We ran HSE06 ΔSCF on r2SCAN geometries on the nearest metal to an H on metal at an O vacancy holding one H (charge -1; with two electrons trapped on metals) in amorphous phase of In-Ga-Zn-O with 3:1:1 cation stoichiometry (remark: not checked against measurements; a learned potential made the glass; most sites may ionize in a larger cell; some sites include a lasting rearrangement of the glass; most sites are probably less stable than at charge +1) and found that its scatter (1σ) of the core-level Ga 2p binding-energy shift (over 5 sites where that is Ga) is 0.27 eV and its scatter (1σ) of the core-level In 3d binding-energy shift (over 11 sites where that is In) is 0.19 eV.
We ran r2SCAN ΔSCF on the nearest metal to an H on metal at an O vacancy holding two H (charge +2) in amorphous In-Ga-Zn oxide (In:Ga:Zn = 1:2:1) (remark: not checked against measurements; a learned potential made the glass; some sites include a lasting rearrangement of the glass) and found that its scatter (1σ) of the core-level Ga 2p binding-energy shift (over 4 sites where that is Ga) is 0.17 eV.